DFT results

At the LDA level, L12 CdPt3 (fixed Pt3Ag cell) shows a DOS near EF (about ±0.2 eV) of 0.967 states/eV per atom.
According to r2SCAN+D3(BJ)-ATM, Al2Se5 (I4/m) (-1% isotropic strain within the (001) plane) (remark: without LO-TO splitting) has a highest phonon wavenumber at q = 0 (without LO–TO splitting) of 417 cm^-1.
At the PBEsol level, As2CuPdSr2 (P-6m2) shows an E_f of -0.90 eV/atom.
According to HSE06, Cd2HgMg3S6 (P3m1) has a computed minimum direct energy gap of 2.067 eV.